DFT results

Task: estimate the HSE06 hybrid DFT result for cubic Al3GaTe4 (Pm-3m) (remark: doubtful).
Answer: enthalpy of mixing ΔH_mix from the Fm-3m end members GaTe and AlTe -12.49 meV atom⁻¹